Simulation summary

| crystal | symmetry | case | functional | bulk modulus B0 [GPa] | expt. |
|---|---|---|---|---|---|
| bcc Fe | Im-3m | - | PBE | 193 | bulk modulus = 173 GPa (bcc) |
| orthorhombic Al₂NP | Ima2 | - | r2SCAN | 121 | - |
| Hg3SeTe2 | Imm2 | - | Stillinger-Weber (force field) | 45 | - |
| NiCd2Al | Pm | - | MACE-MPA-0 (machine-learned potential) | 55 | - |
| monoclinic ZnSnO₃ (zinc tin oxide) | P2/c | - | r2SCAN | 126 | - |
| Al3As2Sb | I-4m2 | on the lattice of Ga3As2Sb | PBEsol | 69 | - |
| tetragonal ordered Al₀.₅In₀.₅N | P4/mmm | on the lattice of ScInN2 | PBEsol | 127 | - |
| trigonal In₂AlAs₃ (indium aluminum arsenide) | P3m1 | - | LDA | 64 | - |